First-principles data

Calculations on glassy Hf<sub>22.9</sub>Si<sub>6.2</sub>Bi<sub>5.1</sub>O<sub>65.8</sub> with r²SCAN+rVV10 (remark: a learned potential made the glass) yield a harmonic phonon specific heat at 100 K of 0.126 J g⁻¹ K⁻¹, a harmonic phonon specific heat at 150 K of 0.183 J g⁻¹ K⁻¹, a harmonic phonon specific heat at 200 K of 0.228 J g⁻¹ K⁻¹, a harmonic phonon specific heat at 250 K of 0.262 J g⁻¹ K⁻¹, a harmonic phonon specific heat at room temperature of 0.288 J g⁻¹ K⁻¹ and a harmonic phonon specific heat at 400 K of 0.322 J g⁻¹ K⁻¹. Calculations on amorphous C63Si21N16 at 2.196 g/cm³ with r²SCAN+rVV10 (remark: a learned potential made the glass) yield a harmonic phonon specific heat at 500 K of 1.12 J g⁻¹ K⁻¹ and a harmonic phonon specific heat at 600 K of 1.22 J g⁻¹ K⁻¹. Calculations on glassy Si<sub>34.3</sub>Ca<sub>3</sub>O<sub>45.2</sub>N<sub>17.6</sub> with r²SCAN+rVV10 (remark: a learned potential made the glass) yield a harmonic phonon specific heat at 100 K of 0.234 J g⁻¹ K⁻¹, a harmonic phonon specific heat at 150 K of 0.384 J g⁻¹ K⁻¹, a harmonic phonon specific heat at 200 K of 0.513 J g⁻¹ K⁻¹, a harmonic phonon specific heat at 250 K of 0.623 J g⁻¹ K⁻¹, a harmonic phonon specific heat at room temperature of 0.716 J g⁻¹ K⁻¹ and a harmonic phonon specific heat at 400 K of 0.858 J g⁻¹ K⁻¹. With r²SCAN+rVV10, we obtain for glassy Zn<sub>27.2</sub>Sn<sub>11.2</sub>In<sub>4.8</sub>O<sub>56.8</sub> (remark: a learned potential made the glass) a harmonic phonon specific heat at 500 K of 0.497 J g⁻¹ K⁻¹ and a harmonic phonon specific heat at 600 K of 0.511 J g⁻¹ K⁻¹. Calculations on glassy Hf<sub>16.9</sub>Y<sub>11.6</sub>Si<sub>6.7</sub>O<sub>64.7</sub> with r²SCAN+rVV10 (remark: a learned potential made the glass) yield a harmonic phonon specific heat at 500 K of 0.414 J g⁻¹ K⁻¹ and a harmonic phonon specific heat at 600 K of 0.430 J g⁻¹ K⁻¹. With r²SCAN+rVV10, we obtain for glassy Si<sub>23.7</sub>Al<sub>13.9</sub>O<sub>50.5</sub>N<sub>11.9</sub> (remark: a learned potential made the glass) a harmonic phonon specific heat at 500 K of 0.982 J g⁻¹ K⁻¹ and a harmonic phonon specific heat at 600 K of 1.05 J g⁻¹ K⁻¹. With r²SCAN+rVV10, we obtain for amorphous Zr79Ti21 oxide (remark: a learned potential made the glass) a harmonic phonon specific heat at 100 K of 0.182 J g⁻¹ K⁻¹, a harmonic phonon specific heat at 150 K of 0.293 J g⁻¹ K⁻¹, a harmonic phonon specific heat at 200 K of 0.381 J g⁻¹ K⁻¹, a harmonic phonon specific heat at 250 K of 0.445 J g⁻¹ K⁻¹, a harmonic phonon specific heat at room temperature of 0.492 J g⁻¹ K⁻¹ and a harmonic phonon specific heat at 400 K of 0.551 J g⁻¹ K⁻¹. Calculations on glassy Zn<sub>26.4</sub>Ga<sub>6.6</sub>Sn<sub>6.2</sub>In<sub>4.8</sub>O<sub>55.9</sub> with r²SCAN+rVV10 (remark: a learned potential made the glass) yield a harmonic phonon specific heat at 100 K of 0.205 J g⁻¹ K⁻¹, a harmonic phonon specific heat at 150 K of 0.295 J g⁻¹ K⁻¹, a harmonic phonon specific heat at 200 K of 0.364 J g⁻¹ K⁻¹, a harmonic phonon specific heat at 250 K of 0.414 J g⁻¹ K⁻¹, a harmonic phonon specific heat at room temperature of 0.449 J g⁻¹ K⁻¹ and a harmonic phonon specific heat at 400 K of 0.494 J g⁻¹ K⁻¹. Calculations on glassy Ta<sub>18.9</sub>Y<sub>11.2</sub>Ti<sub>1.9</sub>O<sub>67.9</sub> with r²SCAN+rVV10 (remark: a learned potential made the glass) yield a harmonic phonon specific heat at 500 K of 0.396 J g⁻¹ K⁻¹ and a harmonic phonon specific heat at 600 K of 0.409 J g⁻¹ K⁻¹. With r²SCAN+rVV10, we obtain for glassy Al<sub>12.2</sub>Si<sub>11.4</sub>Hf<sub>8.8</sub>Mg<sub>4.4</sub>O<sub>63.2</sub> (remark: a learned potential made the glass) a harmonic phonon specific heat at 500 K of 0.621 J g⁻¹ K⁻¹ and a harmonic phonon specific heat at 600 K of 0.653 J g⁻¹ K⁻¹. With r²SCAN+rVV10, we obtain for amorphous Sb44Te56 (remark: a learned potential made the glass) a harmonic phonon specific heat at 100 K of 0.170 J g⁻¹ K⁻¹, a harmonic phonon specific heat at 150 K of 0.185 J g⁻¹ K⁻¹, a harmonic phonon specific heat at 200 K of 0.191 J g⁻¹ K⁻¹, a harmonic phonon specific heat at 250 K of 0.194 J g⁻¹ K⁻¹, a harmonic phonon specific heat at room temperature of 0.196 J g⁻¹ K⁻¹ and a harmonic phonon specific heat at 400 K of 0.197 J g⁻¹ K⁻¹. Calculations on glassy Ta<sub>16.5</sub>Si<sub>3.1</sub>Te<sub>11</sub>O<sub>69.4</sub> with r²SCAN+rVV10 (remark: a learned potential made the glass) yield a harmonic phonon specific heat at 100 K of 0.148 J g⁻¹ K⁻¹, a harmonic phonon specific heat at 150 K of 0.212 J g⁻¹ K⁻¹, a harmonic phonon specific heat at 200 K of 0.262 J g⁻¹ K⁻¹, a harmonic phonon specific heat at 250 K of 0.301 J g⁻¹ K⁻¹, a harmonic phonon specific heat at room temperature of 0.329 J g⁻¹ K⁻¹ and a harmonic phonon specific heat at 400 K of 0.368 J g⁻¹ K⁻¹. Calculations on glassy Si<sub>31.3</sub>Sr<sub>3.1</sub>O<sub>65.6</sub> with r²SCAN+rVV10 (remark: a learned potential made the glass) yield a harmonic phonon specific heat at 500 K of 0.896 J g⁻¹ K⁻¹ and a harmonic phonon specific heat at 600 K of 0.954 J g⁻¹ K⁻¹. Calculations on glassy gallium-germanium-arsenic-selenium (29 at.% Ga, 11 at.% Ge, 21 at.% As and 39 at.% Se) with r²SCAN+rVV10 (remark: a learned potential made the glass) yield a harmonic phonon specific heat at 100 K of 0.221 J g⁻¹ K⁻¹, a harmonic phonon specific heat at 150 K of 0.271 J g⁻¹ K⁻¹, a harmonic phonon specific heat at 200 K of 0.295 J g⁻¹ K⁻¹, a harmonic phonon specific heat at 250 K of 0.308 J g⁻¹ K⁻¹, a harmonic phonon specific heat at room temperature of 0.315 J g⁻¹ K⁻¹ and a harmonic phonon specific heat at 400 K of 0.323 J g⁻¹ K⁻¹. Calculations on melt-quenched amorphous iron-scandium-phosphorus-carbon (65 at.% Fe, 11 at.% Sc, 18 at.% P and 6 at.% C) with r²SCAN (remark: a learned potential made the glass) yield a harmonic phonon specific heat at 500 K of 0.502 J g⁻¹ K⁻¹ and a harmonic phonon specific heat at 600 K of 0.508 J g⁻¹ K⁻¹. Calculations on glassy germanium-sulfur (29 at.% Ge and 71 at.% S) with r²SCAN+rVV10 (remark: a learned potential made the glass) yield a harmonic phonon specific heat at 100 K of 0.282 J g⁻¹ K⁻¹, a harmonic phonon specific heat at 150 K of 0.375 J g⁻¹ K⁻¹, a harmonic phonon specific heat at 200 K of 0.435 J g⁻¹ K⁻¹, a harmonic phonon specific heat at 250 K of 0.474 J g⁻¹ K⁻¹, a harmonic phonon specific heat at room temperature of 0.499 J g⁻¹ K⁻¹ and a harmonic phonon specific heat at 400 K of 0.527 J g⁻¹ K⁻¹. Calculations on amorphous C84H16 at 2.822 g/cm³ with r²SCAN+rVV10 (remark: a learned potential made the glass; the glass is under strong stress) yield a harmonic phonon specific heat at 100 K of 0.0664 J g⁻¹ K⁻¹, a harmonic phonon specific heat at 150 K of 0.182 J g⁻¹ K⁻¹, a harmonic phonon specific heat at 200 K of 0.336 J g⁻¹ K⁻¹, a harmonic phonon specific heat at 250 K of 0.510 J g⁻¹ K⁻¹, a harmonic phonon specific heat at room temperature of 0.690 J g⁻¹ K⁻¹ and a harmonic phonon specific heat at 400 K of 1.03 J g⁻¹ K⁻¹. Calculations on glassy Hf<sub>3.3</sub>Te<sub>30</sub>O<sub>66.7</sub> with r²SCAN+rVV10 (remark: a learned potential made the glass) yield a harmonic phonon specific heat at 500 K of 0.410 J g⁻¹ K⁻¹ and a harmonic phonon specific heat at 600 K of 0.422 J g⁻¹ K⁻¹. Calculations on glassy Al<sub>24.5</sub>Si<sub>11.1</sub>Mg<sub>2.7</sub>O<sub>61.7</sub> with r²SCAN+rVV10 (remark: a learned potential made the glass) yield a harmonic phonon specific heat at 100 K of 0.242 J g⁻¹ K⁻¹, a harmonic phonon specific heat at 150 K of 0.411 J g⁻¹ K⁻¹, a harmonic phonon specific heat at 200 K of 0.557 J g⁻¹ K⁻¹, a harmonic phonon specific heat at 250 K of 0.678 J g⁻¹ K⁻¹, a harmonic phonon specific heat at room temperature of 0.776 J g⁻¹ K⁻¹ and a harmonic phonon specific heat at 400 K of 0.916 J g⁻¹ K⁻¹. Calculations on glassy Y<sub>2</sub>Hf<sub>2</sub>O<sub>7</sub> with r²SCAN+rVV10 (remark: a learned potential made the glass) yield a harmonic phonon specific heat at 100 K of 0.142 J g⁻¹ K⁻¹, a harmonic phonon specific heat at 150 K of 0.212 J g⁻¹ K⁻¹, a harmonic phonon specific heat at 200 K of 0.266 J g⁻¹ K⁻¹, a harmonic phonon specific heat at 250 K of 0.304 J g⁻¹ K⁻¹, a harmonic phonon specific heat at room temperature of 0.332 J g⁻¹ K⁻¹ and a harmonic phonon specific heat at 400 K of 0.366 J g⁻¹ K⁻¹. With r²SCAN+rVV10, we obtain for glassy germanium-tellurium-selenium (37 at.% Ge, 50 at.% Te and 13 at.% Se) (remark: a learned potential made the glass) a harmonic phonon specific heat at 500 K of 0.244 J g⁻¹ K⁻¹ and a harmonic phonon specific heat at 600 K of 0.245 J g⁻¹ K⁻¹. Calculations on glassy germanium-arsenic-phosphorus-tellurium (36 at.% Ge, 27 at.% As, 7 at.% P and 30 at.% Te) with r²SCAN+rVV10 (remark: a learned potential made the glass) yield a harmonic phonon specific heat at 100 K of 0.201 J g⁻¹ K⁻¹, a harmonic phonon specific heat at 150 K of 0.239 J g⁻¹ K⁻¹, a harmonic phonon specific heat at 200 K of 0.257 J g⁻¹ K⁻¹, a harmonic phonon specific heat at 250 K of 0.267 J g⁻¹ K⁻¹, a harmonic phonon specific heat at room temperature of 0.273 J g⁻¹ K⁻¹ and a harmonic phonon specific heat at 400 K of 0.279 J g⁻¹ K⁻¹. With r²SCAN+rVV10, we obtain for glassy Si<sub>26.7</sub>Y<sub>8</sub>O<sub>65.3</sub> (remark: a learned potential made the glass) a harmonic phonon specific heat at 100 K of 0.239 J g⁻¹ K⁻¹, a harmonic phonon specific heat at 150 K of 0.367 J g⁻¹ K⁻¹, a harmonic phonon specific heat at 200 K of 0.471 J g⁻¹ K⁻¹, a harmonic phonon specific heat at 250 K of 0.557 J g⁻¹ K⁻¹, a harmonic phonon specific heat at room temperature of 0.627 J g⁻¹ K⁻¹ and a harmonic phonon specific heat at 400 K of 0.733 J g⁻¹ K⁻¹. Calculations on melt-quenched amorphous molybdenum-nickel-cobalt-boron (55 at.% Mo, 17 at.% Ni, 11 at.% Co and 17 at.% B) with r²SCAN (remark: a learned potential made the glass) yield a harmonic phonon specific heat at 500 K of 0.333 J g⁻¹ K⁻¹ and a harmonic phonon specific heat at 600 K of 0.338 J g⁻¹ K⁻¹. With r²SCAN, we obtain for melt-quenched amorphous cobalt-molybdenum-boron-phosphorus (69 at.% Co, 6 at.% Mo, 5 at.% B and 20 at.% P) (remark: a learned potential made the glass) a harmonic phonon specific heat at 100 K of 0.222 J g⁻¹ K⁻¹, a harmonic phonon specific heat at 150 K of 0.312 J g⁻¹ K⁻¹, a harmonic phonon specific heat at 200 K of 0.364 J g⁻¹ K⁻¹, a harmonic phonon specific heat at 250 K of 0.395 J g⁻¹ K⁻¹, a harmonic phonon specific heat at room temperature of 0.415 J g⁻¹ K⁻¹ and a harmonic phonon specific heat at 400 K of 0.437 J g⁻¹ K⁻¹. Calculations on glassy Sn<sub>25.5</sub>Al<sub>9.4</sub>O<sub>65.1</sub> with r²SCAN+rVV10 (remark: a learned potential made the glass) yield a harmonic phonon specific heat at 100 K of 0.159 J g⁻¹ K⁻¹, a harmonic phonon specific heat at 150 K of 0.248 J g⁻¹ K⁻¹, a harmonic phonon specific heat at 200 K of 0.320 J g⁻¹ K⁻¹, a harmonic phonon specific heat at 250 K of 0.377 J g⁻¹ K⁻¹, a harmonic phonon specific heat at room temperature of 0.419 J g⁻¹ K⁻¹ and a harmonic phonon specific heat at 400 K of 0.474 J g⁻¹ K⁻¹. With r²SCAN+rVV10, we obtain for glassy SiB:H (9 at.% Si, 58 at.% B and 33 at.% H, 1.526 g/cc) (remark: a learned potential made the glass) a harmonic phonon specific heat at 100 K of 0.251 J g⁻¹ K⁻¹, a harmonic phonon specific heat at 150 K of 0.466 J g⁻¹ K⁻¹, a harmonic phonon specific heat at 200 K of 0.715 J g⁻¹ K⁻¹, a harmonic phonon specific heat at 250 K of 0.967 J g⁻¹ K⁻¹, a harmonic phonon specific heat at room temperature of 1.20 J g⁻¹ K⁻¹ and a harmonic phonon specific heat at 400 K of 1.56 J g⁻¹ K⁻¹. With r²SCAN+rVV10, we obtain for glassy germanium-selenium-sulfur (9 at.% Ge, 67 at.% Se and 24 at.% S) (remark: a learned potential made the glass) a harmonic phonon specific heat at 100 K of 0.244 J g⁻¹ K⁻¹, a harmonic phonon specific heat at 150 K of 0.293 J g⁻¹ K⁻¹, a harmonic phonon specific heat at 200 K of 0.321 J g⁻¹ K⁻¹, a harmonic phonon specific heat at 250 K of 0.337 J g⁻¹ K⁻¹, a harmonic phonon specific heat at room temperature of 0.346 J g⁻¹ K⁻¹ and a harmonic phonon specific heat at 400 K of 0.357 J g⁻¹ K⁻¹. With r²SCAN, we obtain for melt-quenched amorphous ZrCu (remark: a learned potential made the glass) a harmonic phonon specific heat at 500 K of 0.317 J g⁻¹ K⁻¹ and a harmonic phonon specific heat at 600 K of 0.319 J g⁻¹ K⁻¹. Calculations on glassy zirconium-silicon-boron-phosphorus (51 at.% Zr, 15 at.% Si, 20 at.% B and 14 at.% P) with r²SCAN (remark: a learned potential made the glass) yield a harmonic phonon specific heat at 500 K of 0.409 J g⁻¹ K⁻¹ and a harmonic phonon specific heat at 600 K of 0.416 J g⁻¹ K⁻¹. Calculations on melt-quenched amorphous iron-boron-carbon (66 at.% Fe, 29 at.% B and 5 at.% C) with r²SCAN (remark: a learned potential made the glass) yield a harmonic phonon specific heat at 100 K of 0.225 J g⁻¹ K⁻¹, a harmonic phonon specific heat at 150 K of 0.337 J g⁻¹ K⁻¹, a harmonic phonon specific heat at 200 K of 0.413 J g⁻¹ K⁻¹, a harmonic phonon specific heat at 250 K of 0.464 J g⁻¹ K⁻¹, a harmonic phonon specific heat at room temperature of 0.499 J g⁻¹ K⁻¹ and a harmonic phonon specific heat at 400 K of 0.542 J g⁻¹ K⁻¹. With r²SCAN+rVV10, we obtain for glassy Hf<sub>13.8</sub>Al<sub>12.8</sub>Ti<sub>8.9</sub>O<sub>64.5</sub> (remark: a learned potential made the glass) a harmonic phonon specific heat at 100 K of 0.148 J g⁻¹ K⁻¹, a harmonic phonon specific heat at 150 K of 0.238 J g⁻¹ K⁻¹, a harmonic phonon specific heat at 200 K of 0.313 J g⁻¹ K⁻¹, a harmonic phonon specific heat at 250 K of 0.371 J g⁻¹ K⁻¹, a harmonic phonon specific heat at room temperature of 0.415 J g⁻¹ K⁻¹ and a harmonic phonon specific heat at 400 K of 0.474 J g⁻¹ K⁻¹.